Calculated properties

r2SCAN on r2SCAN+rVV10 geometries run on γ-InSe (R3m) with Br on 2% of the Se sites (3.4×10²⁰ cm⁻³), bulk layered crystal, periodic array of neutral dopants, site beside 3 In (in its layer's upper half, along z), at the undoped r2SCAN+rVV10 lattice, site symmetry 3m, no spin-orbit coupling (remark: not checked against measurements; another form is close in energy, and other methods may prefer it) finished: host-core-aligned shift of the valence band maximum (VBM) with doping = -0.033 eV, VBM spectral weight = 98 %, fraction of the valence band edge state on bromine = 0.4 %, shift of the conduction band minimum on doping, referenced to the host atomic cores = -0.045 eV, unfolded weight at the conduction band edge Ec = 99 %, Br contribution to the conduction band minimum = 0.9 %
r2SCAN+rVV10 run on CHF3 adsorbate on a bare m-HfO2(001) slab, molecular adsorption, coverage 0.95 nm⁻² (remark: the surface is metastable, as it has a lower form; a bond of the surface opens) finished: Bader charge on the adsorbate (net, positive for electron loss) = -0.01 e, adsorption-induced change in vacuum level, ΔE_vac = -0.34 eV